Computed values

the reaction MoH2Cp2* → MoH2(Cp)* + (Cp)* on Mo(321) precovered with 1.8 (Cp) per nm², 1.67 nm² cell by rev-vdW-DF2 (remark: the barrier may be far too high, as the path may not begin at the reactant's lowest pose) => TS Mo···C distance (bond cleavage) 2.79 angstrom, abs(ν_imag) at the TS, rigid slab 149 cm^-1, total net Bader charge of the adsorbed species in the TS geometry -1.15 e, ZPVE correction to the forward barrier height 0.10 eV